DFT results

At the r²SCAN+U+rVV10 level, KMnBr3 (space group Pnma) shows a calculated min. direct gap of 4.15 eV.
According to DFT (PBE), Pt2Lu (space group Fd-3m, no. 227) has a mean atomic volume of 18.5 Å³ per atom.
At the r²SCAN+D3 level, VK3O4 (space group I-42m, no. 121) shows a ρ_calc of 2.66 g/cm³ and a signed distance to the hull of all other phases (positive above) of 44 meV/atom.
At the r2SCAN meta-GGA level, Ca6MgHg2 (space group Immm) shows an E_f of -0.30 eV per atom.
According to DD-r²SCANH with spin-orbit coupling, TaRb2OF5 (space group I4, no. 79) has a calculated E_gap of 10.40 eV.
At the r2SCAN meta-GGA level, FeO2 (space group P-31m) shows an E_f of -1.37 eV per atom.
According to r²SCAN+U, Fe5Li9O14 (space group P1, no. 1) has a largest atom-resolved magnetic moment of 3.70 Bohr magnetons, a saturation magnetization of 0.12 T and an E(lowest non-FM order) − E(FM) of -145 meV per magnetic atom.
At the DFT (PBEsol) level, KAgO (space group Cmc21) shows a ρ_calc of 3.69 g/cm³. Experimentally, KAgO (tetragonal, I-4) has a density of 4.01 g/cm³ (directly measured density).
According to r²SCAN+rVV10, EuH2P2O5 (space group Amm2) has a calculated E_gap of 1.22 eV.
According to DFT (PBE), MnCs3Cl6 (space group P2_1/c, no. 14) has an E_f of -1.64 eV per atom.
According to HSE06 hybrid DFT, Ruddlesden-Popper Fe2Sr3O6 (space group I4/mmm, no. 139) has a magnetization M of 0.00 μ_B/atom.
According to DFT (PBEsol), Cu2FeTi2 (space group I4/mmm, no. 139) has an E_f of -0.22 eV per atom.
According to DFT (PBE), lepidocrocite-type VO2H (space group Cmc2_1, no. 36) has a mean atomic volume of 8.8 Å³ per atom.
According to r²SCAN+U+rVV10, TiMnLiBr6 (space group P312, no. 149) has a mean atomic volume of 25.9 Å³ per atom.
At the r2SCAN meta-GGA level, Zn2V4O (space group P4/mmm, no. 123) shows a shear modulus of 63 GPa and a Young's modulus E of 161 GPa.
According to r2SCAN meta-GGA, NiTa2P (space group Pmn2_1, no. 31) has a mean atomic volume of 14.3 Å³ per atom.